DFT results

r2SCAN run on InGaZnO4 with an amorphous structure, In atom (bonded to 5 O; to 6 O without the defect; 2.47 Å from the defect) at an O vacancy holding one H (charge +1; as H on metal; the missing O was bonded to 3 In and 1 Zn; nearest metals Zn at 1.8 Å, In at 2.1 Å, In at 2.4 Å, In at 2.5 Å and Ga at 3.6 Å) (remark: such values missed their lab check, which had only other elements; a learned potential made the glass) finished: ¹¹⁵In quadrupole coupling C_Q (eQV_zz/h) = -197 MHz, quadrupole asymmetry parameter η = 0.37
LAK on r2SCAN geometries run on amorphous In-Zn oxide (In:Zn = 1:1), In atom (bonded to 5 O; 3.92 Å from the defect) at interstitial H (charge -1; as H on metal; nearest metals Zn at 1.6 Å, Zn at 1.8 Å, In at 2.6 Å, In at 2.8 Å and Zn at 3.2 Å) (remark: such values missed their lab check, which had only other elements; a learned potential made the glass; usually not the lowest form at this charge; includes a lasting rearrangement of the glass) finished: ¹¹⁵In quadrupole coupling C_Q (eQV_zz/h) = -218 MHz
r2SCAN run on a-In–Ga–Zn–O with cation ratio In:Ga:Zn = 10:1:1, In atom (bonded to 6 O at 2.11 to 2.62 Å), pristine structure from quench run 3 (remark: such values missed their lab check, which had only other elements; a learned potential made the glass; the sign means little, as η is near 1) finished: ¹¹⁵In quadrupole coupling C_Q (eQV_zz/h) = -120 MHz, quadrupole asymmetry parameter η = 0.97
LAK on r2SCAN geometries run on amorphous In-Ga-Zn oxide (In:Ga:Zn = 1:1:2), In atom (bonded to 5 O at 2.08 to 2.27 Å), defect-free, quenched sample 3 (remark: such values missed their lab check, which had only other elements; a learned potential made the glass) finished: ¹¹⁵In quadrupole coupling C_Q (eQV_zz/h) = -106 MHz